Calculated properties

According to transition-state theory on r2SCAN+rVV10, the etch step H(g) → H (on the site's own Si), with the surface's Si-Si (the named bond) parted, which frees SiH2(OH)2 (the first reaction of H• near the Si-Si back bond of (*Si)SiH(OH)2) on (111) surface of silicon with one H atop every top-layer Si atom (in-plane supercell area: 1.15 nm2) (remark: this method missed its lab check on barriers; another bond may react more easily; semilocal DFT tends to lower or remove radicals' barriers) has a log10 of the reaction rate per free site (s⁻¹) from the gas at 1 Torr and 25 °C of 4.0, a log10 of the reaction rate per free site (s⁻¹) from the gas at 1 Torr and 250 °C of 4.3 and a log10 of the reaction rate per free site (s⁻¹) from the gas at 1 Torr and 600 °C of 4.5.

According to PBE0-D3(BJ)//ωB97X-D3(BJ), the loss of Br⁻ from RhBr(CO)2 on gas-phase electron attachment to leave neutral Rh(CO)2 (remark: not checked against measurements) has a thermochemical onset at 0 K of -0.07 eV.

At the rev-vdW-DF2//r2SCAN+rVV10 level, the reaction SiCl4(g) → SiCl3* + Cl* (dissociative adsorption) at two neighbouring atoms of a step's edge (bare C and bare C) on otherwise H-terminated 4H-SiC(0001) with bilayer steps (2.62 nm² simulation cell) (remark: r2SCAN+rVV10 missed its lab check on barriers; a spin crossing wasn't calculated) shows a transition-state energy relative to the adsorbed state of 1.29 eV, a transition state energy with respect to the isolated reactants of 0.94 eV, a reverse barrier of 2.30 eV and an energetic span of the reaction path (largest rise from any state to a later one) of 1.29 eV.

According to r2SCAN, ZrO2:La (Pca2₁, 6.25% cation-site substitution, 1.56% of O sites vacant for charge balance) ((001) film, εxx = εyy = +1%, single SQS cell (Zr30La2O63)) (remark: not checked against measurements) has a calculated energy band gap (counting any defect levels) of 3.86 eV.

According to ωB97M-V//PBE0-D3(BJ), gaseous NiCl2(thf) (thf: tetrahydrofuran) has a multiplicity of the most stable spin state of 3.

According to DD-PBE0 on HSE06 geometries, Mg on Ga's site next to a vacancy of O in beta-Ga2O3 [C2/m] (charge 0, spin 1/2, on the O site with 3 Ga at a mean 1.91 Å and the Ga site with 6 O at a mean 2.00 Å, about C1 symmetry, nucleus: Ga with 5 O at 1.91 to 1.98 Å, 3.52 Å from the atom with the most spin) (remark: this charge is never the stable one) has a ⁶⁹Ga quadrupolar coupling constant CQ of 30.9 MHz and a net spin within the atom's Voronoi cell of 0.068 electrons.

At the PBEsol level, C at the Ir(111)/TiN(111) coincidence interface with N-terminated TiN (one solute per 1.02 nm² of interface, lattice-matched at 16:13 surface cells with a 13.9° twist, mismatch strain of 0.8% and 0.8% taken up by TiN) (remark: the same calculation in r2SCAN missed its lab check; an idealized interface, with no sites tried inside the TiN) shows a Rice-Wang change in work of separation per solute atom, solute on the Ir fracture surface (negative if embrittling) of -1.00 eV.

At the r2SCAN ΔSCF on r2SCAN+rVV10 geometries level, a surface Mo atom (bonded to O and 10 Mo, and to Cl of the adsorbate; 1.1 Å below the adsorbate-free surface's top heavy atom; one of 2 alike) beside intact adsorbed HfCl4 on half-monolayer (2×1) phase of O in triply coordinated sites on Mo(110) (surface coverage 0.89 nm⁻²) (remark: its lab check passed, but had no case like this; at best metastable, as a reacted form is lower) shows an EB(Mo 3d5/2) (EF = 0, calibrated to one experimental line) of 228.00 eV, a Mo 3d5/2 core-level shift with respect to the substrate line of 0.10 eV, a Mo 3d5/2 core-level shift excluding final-state screening, relative to the same line of the substrate of 0.27 eV and a final-state contribution to the Mo 3d5/2 core-level shift relative to the substrate peak of -0.17 eV.

According to CCSD(T)//ωB97X-D3(BJ), gaseous RuO4 (name: ruthenium tetroxide) has a vertical IP of 12.77 eV.

According to HSE06, oxygen vacancy (V_O) in the vicinity of the SiO2/Si(001) interface (0.0 Å into the Si from interface 1, total charge 0, reaction: Si-Si + H2 → Si-H + H-Si) (remark: one path at one site in one model; the products have a lower arrangement; not checked against measurements) has a reverse barrier of 1.64 eV.

At the HSE06 level, the La_Ga defect in Ga1 In1 O4 Zn1 [#160] shows an upper limit of the stable charge-state range of 1 e and a minimum stable charge q_min of 0.00 e.

At the r2SCAN level, a substitutional H on an O site in amorphous gallium zinc oxide (Ga/Zn = 5/1) (defect charge 0, H bridging two Ga at 1.62 and 1.80 Å, H to nearest O 2.52 Å) (remark: a learned potential made the glass) shows a q_Bader(H) of -0.46 e.

At the PBEsol level, non-polar orthorhombic (Pbcn) Hf0.5Zr0.5O2 with Mo on 12.5% of the cation sites and compensating vacancies on 6.25% of the cation sites (stress-free, one quasi-random Zr14Hf12Mo4O64 cell) (remark: not checked against measurements) shows an energy relative to the polar o-phase (Pca2_1) of -8.6 meV per formula unit.

According to r2SCAN+rVV10, the reaction Si-N + H2O → Si-OH + H-N of one molecule with one Si-N bond in amorphous silicon nitride with excess silicon and 13 at.% incorporated H (SiN:H, simulated as Si52N56H16) (at one 1.75 Å bond picked as typical, with the attacked Si bonded to 1 H and 3 N, and the leaving N to 3 Si at angles of 108° and 125° to the bond, in the product) (remark: the glass is a bond-switching model; the attacked bond doesn't fully break) has a Bader charge on Si at the site of attack of 3.06 e, a Bader charge q(N) of the leaving atom of -2.03 e, a net Bader charge on the reacting molecule's O of -1.41 e and a Bader charge q(H) of the transferred atom of 0.45 e.

At the rev-vdW-DF2//r2SCAN+rVV10 level, the reaction GaMe3 → C3H8Ga* + H* (by C-H scission, on the surface's metal atoms; GaMe3 = trimethylgallium) on clean (100) surface of TiN (1.16 nm² periodic slab model) (remark: r2SCAN+rVV10 missed its lab check on barriers) shows a ΔE‡ (from the adsorbed state) of 1.84 eV and a TS energy relative to separated reactants of 0.63 eV.

According to ωB97M-V/C-PCM//B3LYP-D4, the cleavage of the Si–O bond by aqueous H2F3⁻ in the Si(OSiH3)(OH)2-OSiH3 cluster model of SiO2 (associative pathway, 3 additional explicit waters, etchant concentration 1 mol/L) (remark: this method missed its lab check) has a ΔG‡ at 25 °C (maximum rise in G from the reactants or any prior minimum) of 57.5 kJ/mol and a log10 of the per-bond transition state theory rate in s⁻¹ at 25 °C in 1 M etchant of 2.7.